First-principles data

PH2 adsorbed on Al/Ir-terminated IrAl(110) was studied in rev-vdW-DF2, where its minimum adsorbate–surface P–Ir distance equals 2.32 Å, its minimum adsorbate–surface P–Al distance equals 2.91 Å and its length of the P–H bond in the adsorbed state equals 1.43 Å.